{"formula": "P2Te2O9", "sg": "Cc", "xc": "r2SCAN shifted to the HSE06 gap", "RI at 589 nm (28° from the c axis)": 1.91, "refractive index n along [010] at λ = 589 nm": 1.93, "n (λ = 589 nm, E at 15° to a)": 1.99}
{"formula": "SnSbAsSe", "sg": "R3m", "xc": "r2SCAN+rVV10 shifted to the HSE06 gap", "index of refraction at 589 nm for light polarized perpendicular to the c-axis": 3.66, "n_c(589 nm)": 2.98}
{"formula": "monazite-type PbSeO4", "xc": "r2SCAN shifted to the HSE06 gap", "refractive index approximately perpendicular to (001) at a wavelength of 589 nm": 1.98, "refractive index n along [010] at λ = 589 nm": 1.99, "n (λ = 589 nm, E at 6° to a)": 2.02, "expt.": "refractive index 1.96 (at 589 nm, least principal value)"}
{"formula": "MoSnMnO6", "sg": "P42nm", "xc": "r2SCAN+U shifted to the HSE06 gap", "index of refraction at 589 nm for light polarized perpendicular to the c-axis": 2.95, "n_c(589 nm)": 3.06}
{"formula": "Fe2AgI2Br6", "sg": "P-1", "xc": "r2SCAN+U+rVV10 shifted to the HSE06 gap", "RI at 589 nm (38° from the c axis)": 2.05, "n (λ = 589 nm, E at 38° to a)": 2.24, "589 nm refractive index along an indicatrix axis inclined at 47° to b": 2.63}
{"formula": "CoCuLa2O6", "sg": "R-3", "xc": "r2SCAN+U shifted to the HSE06 gap", "index of refraction at 589 nm for light polarized perpendicular to the c-axis": 4.27, "n_c(589 nm)": 4.15}
{"formula": "C9H9BN6O3", "sg": "P63/m", "xc": "r2SCAN+rVV10 shifted to the HSE06 gap", "index of refraction at 589 nm for light polarized perpendicular to the c-axis": 1.97, "n_c(589 nm)": 1.48}
{"formula": "Am(NO3)(SO4)·3H2O", "sg": "P21/m", "xc": "r2SCAN+rVV10 shifted to the HSE06 gap", "n (λ = 589 nm, E at 24° to a)": 1.55, "refractive index n along [010] at λ = 589 nm": 1.65, "RI at 589 nm (20° from the c axis)": 1.68}
{"formula": "GdCd4O10B3", "sg": "Cm", "xc": "r2SCAN shifted to the HSE06 gap", "RI at 589 nm (12° from the c axis)": 1.85, "refractive index n along [010] at λ = 589 nm": 1.88, "n (λ = 589 nm, E at 22° to a)": 1.91}
{"formula": "Sr2OBrCl", "sg": "C2/m", "xc": "r2SCAN+rVV10 shifted to the HSE06 gap", "n (λ = 589 nm, E at 14° to a)": 1.76, "refractive index n along [010] at λ = 589 nm": 1.77, "RI at 589 nm (53° from the c axis)": 1.80}
{"formula": "PuHICl", "sg": "R3m", "xc": "r2SCAN+rVV10 shifted to the HSE06 gap", "index of refraction at 589 nm for light polarized perpendicular to the c-axis": 2.16, "n_c(589 nm)": 2.07}
{"formula": "NaPuC2O6", "sg": "Pmc21", "xc": "r2SCAN shifted to the HSE06 gap", "a-axis refractive index at 589 nm": 1.77, "refractive index n along [010] at λ = 589 nm": 1.75, "n_c(589 nm)": 1.65}